Mg<sub>3</sub>Ir<sub>3</sub>Ga<sub>2</sub>B in P-62m, hexagonal was studied in r²SCAN, where its resistivity–mean free path product along the worst axis equals 40.6 ×10⁻¹⁶ Ω m².